Simulation summary

With HISS, we obtain for interstitial oxygen near the interface between amorphous HfO₂ and the underlying amorphous InGa₃Zn₂O₈ (0.3 Å deep in a-InGa₃Zn₂O₈ from interface 1, 1 O + 2 Zn bonded in charge state +1, 2 Hf + 2 Zn bonded in charge state -2) (remark: one site in one model; includes a wider rearrangement of the stack; not converged with the cell's size; the same calculation in HSE06 missed its lab check) an effective correlation energy U (charge 0) of 0.32 eV.